Simulation summary

Mg3Y4Ru2 (space group P2/m) was studied in SevenNet-0 (machine-learned potential), where its formation enthalpy equals -0.25 eV atom⁻¹.
triclinic TlSbS2 was studied in PET-MAD-S 1.6 (machine-learned potential), where its formation enthalpy equals -0.45 eV atom⁻¹.